Formula & Symmetry & Functional & Density-of-states mass of the electrons [mₑ] & Electron mass in the lightest direction [mₑ] & Electron mass in the heaviest direction [mₑ] & Electrons' distance to the next band at their edge [eV] & Density-of-states mass of the holes [mₑ] & Hole mass in the lightest direction [mₑ] \\
\hline
CdSbAsO$_{6}$ & #149 & r2SCAN & 0.27 & 0.26 & 0.32 & 3.64 & 8.57 & 2.43 \\
Ge$_{4}$Te$_{3}$I$_{2}$ & #8 & r2SCAN+rVV10 & 1.13 & 0.23 & 5.15 & 0.09 & 0.51 & 0.13 \\
TlIn$_{3}$I$_{4}$ & #6 & r2SCAN+rVV10 & 0.44 & 0.19 & 0.51 & 0.98 & 0.77 & 0.17 \\
Li$_{2}$Ca$_{3}$AgSb$_{3}$ & #38 & r2SCAN & 0.58 & 0.16 & 1.67 & 0.87 & 0.33 & 0.14 \\